r2SCAN linear response, mean field gives Fe<sub>4</sub>NaAs<sub>4</sub> in P4mm (transition: Néel) a linear-response MFA antiferromagnetic transition temperature T_N of 1528 K.
r2SCAN linear response, mean field gives GaMnCuS<sub>3</sub> in Cm a linear-response MFA antiferromagnetic transition temperature T_N of 235 K.
r2SCAN linear response, mean field gives Ni<sub>2</sub>SeS in P-6m2 a linear-response MFA antiferromagnetic transition temperature T_N of 742 K.
r2SCAN linear response, mean field gives Mn<sub>2</sub>LuTe<sub>5</sub> in P4/nmm (transition: Néel) a linear-response MFA antiferromagnetic transition temperature T_N of 1034 K.